the gas-phase ion-pair formation e⁻ + Zr(OMe)4(NHMe2) → Zr(OMe)4⁻ + HNMe2⁺ + e⁻ was studied in ωB97M-V//ωB97X-D3(BJ) (remark: not checked against measurements), where its thermodynamic energy threshold E_thr at 0 K equals 9.44 eV. the gas-phase dissociative ionization e⁻ + NiCl2(NHMe2) → NiCl(NHMe2) + Cl⁺ + 2 e⁻ was studied in CCSD(T)//ωB97X-D3(BJ) (remark: not checked against measurements), where its thermodynamic energy threshold E_thr at 0 K equals 16.22 eV. the gas-phase dissociative electron attachment e⁻ + BMe3(SMe2) → BMe2(SMe2)⁻ (as loosely held pieces) + CH3 was studied in ωB97M-V//ωB97X-D3(BJ) (remark: not checked against measurements), where its thermodynamic energy threshold E_thr at 0 K equals 2.69 eV. the gas-phase dissociative electron attachment e⁻ + PtCp2 → PtCp⁻ + Cp was studied in PBE0-D3(BJ)//ωB97X-D3(BJ) (remark: not checked against measurements), where its thermodynamic energy threshold E_thr at 0 K equals 1.97 eV. Within r2SCAN-D4//ωB97X-D3(BJ), the gas-phase dissociative ionization e⁻ + NbCl5(NCMe) → NbCl4(NCMe) + Cl⁺ + 2 e⁻ (NCMe: acetonitrile) (remark: not checked against measurements) is found to have a thermodynamic energy threshold E_thr at 0 K of 16.10 eV. the gas-phase dissociative ionization e⁻ + MnCp(C2Me2)(CO) → MnCp(C2Me2) + CO⁺ + 2 e⁻ (C2Me2: 2-butyne) was studied in PBE0-D3(BJ)//ωB97X-D3(BJ) (remark: not checked against measurements; a ground state's spin is unsure), where its thermodynamic energy threshold E_thr at 0 K equals 14.41 eV. the gas-phase ion-pair formation e⁻ + CoCp(CO)(thf) → Co(CO)(thf)⁺ + Cp⁻ + e⁻ (thf: tetrahydrofuran) was studied in r2SCAN-D4//ωB97X-D3(BJ) (remark: not checked against measurements; the double hybrid and the other functionals disagree; a ground state's spin is unsure), where its thermodynamic energy threshold E_thr at 0 K equals 7.18 eV. the gas-phase ion-pair formation e⁻ + Sn(OH)(iPr-amd) → Sn(OH)⁻ + iPr-amd⁺ (rearranged) + e⁻ (iPr-amd: N,N'-diisopropylacetamidinato) was studied in ωB97M-V//ωB97X-D3(BJ) (remark: not checked against measurements), where its thermodynamic energy threshold E_thr at 0 K equals 8.29 eV.